When ordered ZnTe0.5Se0.5 in P-4m2 is calculated with r2SCANh (remark: doubtful: it includes the strain energy of another functional's geometry), the mixing energy relative to ZnTe and ZnSe in the F-43m structure is 25.34 meV/atom.
We ran DFT-LDA on Zn4TeSe3 in P-43m (remark: doubtful: it includes the strain energy of another functional's geometry) and found that its mixing energy relative to ZnTe and ZnSe in the F-43m structure is 18.61 meV/atom.